First-principles data

Q: What does DFT (r2SCAN) give for TiNbMnRu in P4mm, #99?
A: The Ti 3d projected DOS at the Fermi level (states/eV per Ti atom) is 0.19, the Nb 4d projected DOS at the Fermi level (states/eV per Nb atom) is 0.22, the Mn 3d projected DOS at the Fermi level (states/eV per Mn atom) is 0.23 and the Ru 4d projected DOS at the Fermi level (states/eV per Ru atom) is 0.16.

Q: What does DFT (r2SCAN) give for Hf2ZrZn6 in P6/mmm, #191?
A: The Hf 5d projected DOS at the Fermi level (states/eV per Hf atom) is 1.35, the Zr 4d projected DOS at the Fermi level (states/eV per Zr atom) is 1.52 and the Zn 3d projected DOS at the Fermi level (states/eV per Zn atom) is 0.023.